Q: What does PBEsol give for InScN2 (#156) ((0001) plane strained biaxially by +0.75%)?
A: The lowest optical phonon at the zone centre (negative if imaginary) is 125.0 cm⁻¹ and the mean electronic relative permittivity is 7.013.

Task: estimate the GFN1-xTB (tight binding) result for SiGe (#187).
Answer: lowest optical phonon at the zone centre (negative if imaginary) 62.49 cm⁻¹

Task: estimate the r2SCAN+rVV10 result for CdI2-type SnSe2 (under 8 GPa pressure).
Answer: lowest optical phonon at the zone centre (negative if imaginary) 152.6 cm⁻¹

Q: What does vdW-DF2 give for CdI2-type MgI2 (#164)?
A: The lowest optical phonon at the zone centre (negative if imaginary) is 61.21 cm⁻¹.

Q: What does PET-OMat-S (machine-learned potential) give for HgCdMgSe3 (#156)?
A: The lowest optical phonon at the zone centre (negative if imaginary) is 25.32 cm⁻¹.

Task: estimate the PBE result for GeHfO4 (#65).
Answer: lowest optical phonon at the zone centre (negative if imaginary) 138.1 cm⁻¹, mean electronic relative permittivity 4.709 and long-wavelength refractive index (mean over directions) 2.170

Task: estimate the PET-OMat-S (machine-learned potential) result for AgCdSb (F-43m).
Answer: lowest optical phonon at the zone centre (negative if imaginary) 75.84 cm⁻¹

Task: estimate the PBE result for Ga2PSb (#156).
Answer: lowest optical phonon at the zone centre (negative if imaginary) 48.87 cm⁻¹